Computed values

the aqueous cleavage of the Ge-Ge bond of GeH(GeH3)(SiH3)-GeH3 (a cluster model of SiGe) by water (3 further explicit waters, in pure water, direct path with no adduct) was studied in LC-ωPBE-D3(BJ)/SMD//B3LYP-D4 (remark: this method missed its lab check; in ωB97M-V/SMD it lies below a neighboring minimum, so is no barrier from that side), where its G(TS2) − G(separated reactants) for Ge–O bond breaking with H transfer at 25 °C equals 168.1 kJ/mol.

Within r2SCAN-D4/SMD//B3LYP-D4, the cleavage of the Sn–O bond in the tin-oxo resist model cluster Sn(CH3)(OH)2-OSn(OH)2CH3 by aqueous HBr (microsolvated by 3 additional H2O, c(preassociated etchant) = 1 mol/L, entering ligand first adds to the metal center) (remark: this method missed its lab check; no saddle was found, so a constrained structure stands in for it; includes the metal's uptake of water; the metal may hold too few waters; forms with a further bridge, which can be much lower, were left out) is found to have a G(TS2) − G(separated reactants) for the Sn–O bond-breaking step at 25 °C of -19.9 kJ/mol.

H3O⁺-assisted Ge–O bond scission of Ge(OH)3-OH by aqueous HF (1 M pre-complexed etchant, +3 explicit H2O, associative route) was studied in LC-ωPBE-D3(BJ)/SMD//B3LYP-D4 (remark: this method missed its lab check; in ωB97M-V/SMD it lies below a neighboring minimum, so is no barrier from that side), where its Gibbs energy ΔG of transition state 2 (transfer of hydrogen) relative to the infinitely separated reactants at 25 °C equals 16.7 kJ/mol.

Within LC-ωPBE-D3(BJ)/SMD//B3LYP-D4, the aqueous SiH2(GeH3)-GeH3 + HCl reaction (Si–Ge cleavage, SiGe cluster model) (direct mechanism with no adduct intermediate, 3 additional explicit waters, preformed etchant complex at 1 mol/L) (remark: this method missed its lab check; in ωB97M-V/SMD it lies below a neighboring minimum, so is no barrier from that side) is found to have a Gibbs energy ΔG of transition state 2 (transfer of hydrogen) relative to the infinitely separated reactants at 25 °C of 116.5 kJ/mol.

Within ωB97M-V/C-PCM//B3LYP-D4, the aqueous cleavage of the Si-O bond of Si(OH)F2-OSiH3 (a cluster model of SiO2) by H2SO4 (3 further explicit waters, etchant at 1 mol/L, its parts already together, associative path) (remark: this method missed its lab check; in ωB97M-V/SMD it lies below a neighboring minimum, so is no barrier from that side) is found to have a Gibbs energy ΔG of transition state 2 (transfer of hydrogen) relative to the infinitely separated reactants at 25 °C of 62.7 kJ/mol.

Within DLPNO-CCSD(T)/CBS//B3LYP-D4 plus ωB97M-V/SMD solvation, Si(CH3)3–OSiH3 + HF2⁻(aq) (Si–O cleavage, low-k SiCOH cluster model) (3 additional explicit H₂O, etchant at 1 mol L⁻¹, associative reaction path) (remark: this method missed its lab check; in ωB97M-V/SMD it lies below a neighboring minimum, so is no barrier from that side) is found to have a G(TS2) − G(separated reactants) for Si–O bond breaking with H transfer at 25 °C of 76.3 kJ/mol.

aqueous Si-Sn scission with F⁻ as the etching species (SiH3-SnH3 cluster for SiGeSn) (3 additional explicit H₂O, etchant at 1 mol L⁻¹, associative reaction path) was studied in ωB97M-V/SMD//B3LYP-D4 (remark: this method missed its lab check; no saddle was found, so a constrained structure stands in for it), where its G(TS2) − G(separated reactants) for the Si–Sn bond-breaking step at 25 °C equals 36.4 kJ/mol and its Gibbs free energy of TS3 (Si-O bond formation) relative to the separated reactants at 25 °C equals 30.7 kJ/mol.

the aqueous cleavage of the Si-As bond of Si(OH)3-AsH2 (a cluster model of arsenic-doped silicon) by OH⁻ (3 additional explicit H₂O, etchant at 1 mol L⁻¹, associative reaction path) was studied in LC-ωPBE-D3(BJ)/SMD//B3LYP-D4 (remark: this method missed its lab check; in ωB97M-V/SMD it lies below a neighboring minimum, so is no barrier from that side), where its G(TS2) − G(separated reactants) for the Si–As bond-breaking step at 25 °C equals 8.1 kJ/mol.

Within DLPNO-CCSD(T)/CBS//B3LYP-D4 plus ωB97M-V/SMD solvation, the aqueous oxidation of the Si-Si bond of SiF3-SiH3 (a cluster model of silicon) by HO2⁻ (3 further explicit waters, etchant at 1 mol/L, multistep oxidation) (remark: this method missed its lab check; in ωB97M-V/SMD it lies below a neighboring minimum, so is no barrier from that side) is found to have a Gibbs free energy of TS2 (2 H transfers) relative to the separated reactants at 25 °C of 19.1 kJ/mol and a G_rel of the 4th TS (Si–O bond-breaking step, 25 °C, separated reactants as reference) of -28.1 kJ/mol.

Within ωB97M-V/SMD//B3LYP-D4, Ge–O bond cleavage in Ge(OH)3-OH by F⁻ in aqueous solution (3 additional explicit H₂O, etchant at 1 mol L⁻¹, associative reaction path) (remark: this method missed its lab check; in ωB97M-V/SMD it lies below a neighboring minimum, so is no barrier from that side) is found to have a Gibbs free energy of TS2 (2 H transfers) relative to the separated reactants at 25 °C of 65.6 kJ/mol.

Within PBE0-D3(BJ)/SMD//B3LYP-D4, aq. HO2⁻ oxidation of GeH(SiH3)2-SiH3 (Ge-Si bond, cluster model for SiGe) (explicit solvation by 3 extra waters, 1 molar etchant, oxidation in more than one elementary step) (remark: this method missed its lab check; no saddle was found, so a constrained structure stands in for it) is found to have a G(TS2) − G(separated reactants) for the Ge–Si bond-breaking step at 25 °C of 25.3 kJ/mol.

Within r2SCAN-D4/SMD//B3LYP-D4, the aqueous cleavage of the Si-O bond of SiH-O at a corner of the cage Si4O6, whose other corners bear H (a cluster model of hydrogen silsesquioxane) by OH⁻ (3 further explicit waters, etchant at 1 mol/L, associative path) (remark: this method missed its lab check; in ωB97M-V/SMD it lies below a neighboring minimum, so is no barrier from that side) is found to have a Gibbs free energy of TS2 (2 H transfers) relative to the separated reactants at 25 °C of 11.7 kJ/mol.